With r2SCAN+rVV10, we obtain for the reaction Mo(CO)6 → Mo(CO)5* + CO* at a full inhibitor layer of ethanethiol (bound by EtSH → C2H5S* + ½ H2; 5.0 per nm²) on pristine (100) surface of TiN (slab cell with a surface area of 1.78 nm²) (remark: not checked against measurements; its electronic state is in doubt) an activation barrier (from the adsorbed state) of 2.20 eV.

Calculations on bis(ethylcyclopentadienyl)ruthenium adsorbed on a full inhibitor layer of aniline (bound by aniline + OH* → C6H6N* + H2O; 3.3 per nm²), less one molecule per cell, on hydroxylated hexagonal La2O3(0001), with 10.0 OH per nm² (1.20 nm² cell) with transition-state theory on ωB97M-V//r2SCAN+rVV10 (remark: not checked against measurements; the slab has a lower form; the surface has many forms, and lower ones may exist; with estimated vibrations) yield a Arrhenius activation energy of molecular desorption (250 °C) of 1.03 eV, a log10 of the rate constant of molecular desorption in s⁻¹ (150 °C) of 5.9, a log10 of the rate constant of molecular desorption in s⁻¹ (250 °C) of 8.3 and a log10 of the rate constant of molecular desorption in s⁻¹ (350 °C) of 9.9.

Calculations on the reaction MoOF3* + H2 → MoHOF2* + HF on amorphous Ta2O5 with 4.7 OH per nm², carrying the product of O-H* + MoOF4 → O-MoOF3* + HF (1.27 nm² cell, gas at 10 Pa) with transition-state theory on r2SCAN+rVV10 (remark: not checked against measurements; an unconfirmed saddle; one patch of a glass that a learned potential made; the precursor's own reaction is doubtful; the slab has a lower form; with estimated vibrations) yield a log10 of the net rate per site in s⁻¹, ignoring competing reactions (150 °C) of -13.7, a log10 of the net rate per site in s⁻¹, ignoring competing reactions (250 °C) of -10.1, a log10 of the net rate per site in s⁻¹, ignoring competing reactions (350 °C) of -7.7 and a log10 of the net rate per site in s⁻¹, ignoring competing reactions (450 °C) of -6.1.

Calculations on tetrakis(dimethylamido)hafnium adsorbed on a full inhibitor layer of 1-octanethiol (bound by OctSH + OH* → C8H17S* + H2O; 4.2 per nm²) on a-HfO2 with an OH site density of 6.7 sites/nm² (surface cell area 1.19 nm², p = 10 Pa) with transition-state theory on ωB97M-V//r2SCAN+rVV10 (remark: not checked against measurements; one patch of a glass that a learned potential made; with estimated vibrations) yield a log10 of the equilibrium fractional coverage by the intact molecule, ignoring reactions (250 °C) of -8.8.

With transition-state theory on r2SCAN+rVV10, we obtain for the reaction Ru(tmm)(CO)3 → Ru(tmm)(CO)2* + CO* (Ru(tmm)(CO)3 = tricarbonyl(trimethylenemethane)ruthenium) at a full inhibitor layer of butyltrihydroxysilane (bound by Si(nBu)(OH)3 → SiC4H11O3* + ½ H2; 5.4 per nm²) on clean Cu(111) (surface cell area 1.48 nm², p = 10 Pa) (remark: not checked against measurements; a surface atom is drawn up, over an unknown barrier; from a constrained structure, not a true saddle; its electronic state is in doubt; the reference layer relaxed to a lower form; with estimated vibrations) a Arrhenius activation energy of the reaction from the adsorbed state (250 °C) of 3.73 eV, a log10 of the prefactor of the reaction from the adsorbed state in s⁻¹ (250 °C) of 12.6, a log10 of the rate constant of the reaction from the adsorbed state in s⁻¹ (250 °C) of -23.4 and a log10 of the reaction probability per collision (250 °C) of -38.5.

With optB88-vdW//r2SCAN+rVV10, we obtain for the reaction O-[C6H11]* + Hf(NMe2)4 → O-Hf(NMe2)3* + [C6H11]NMe2 (Hf(NMe2)4 = tetrakis(dimethylamido)hafnium) at a full inhibitor layer of 3-hexyne (bound by hexyne + H* → C6H11*; 2.7 per nm²), less one molecule per cell, on amorphous WO3 with an OH density of 4.1 nm⁻², as a model of native W oxide (slab cell with a surface area of 1.46 nm²) (remark: not checked against measurements; its electronic state is in doubt; one patch of a glass that a learned potential made) a reaction energy (from the separated reactants to the adsorbed products) of -2.33 eV.

With transition-state theory on HSE06-D3(BJ)//r2SCAN+rVV10, we obtain for the reaction [C6H6N]H* + Hf(NMe2)4 → [C6H6N]Hf(NMe2)3* + HNMe2 (Hf(NMe2)4 = tetrakis(dimethylamido)hafnium) at a full inhibitor layer of aniline (bound by aniline → aniline*; 0.9 per nm²) on non-crystalline Al2O3 with an areal fluorine density of 7.2 atoms nm⁻² (surface cell area 1.11 nm², p = 10 Pa) (remark: not checked against measurements; one patch of a glass that a learned potential made; the slab has a lower form; with estimated vibrations) a Arrhenius activation energy of desorption of the gaseous product (250 °C) of 0.86 eV and a log10 of the rate constant of desorption of the gaseous product in s⁻¹ (250 °C) of 8.0.

With optB88-vdW//r2SCAN+rVV10, we obtain for H2 adsorbed on hydroxylated monoclinic ZrO2(-111), with 4.5 bridging OH per nm², carrying the product of O-H* + Ru(EtCp)(dmpd) → O-Ru(EtCp)* + Hdmpd (1.33 nm² cell) (remark: not checked against measurements; includes a rearrangement of the surface) a molecular adsorption energy (negative if bound) of -0.05 eV.